Calculated properties

compound & space group & theory & wavelength (dip in reflectance) [nm] & reflectance (dip in reflectance) [%] \\
\hline
orthorhombic ordered Hf$_{0.75}$Zr$_{0.125}$Ti$_{0.125}$ & No. 38 & r²SCAN & 690 & 55 \\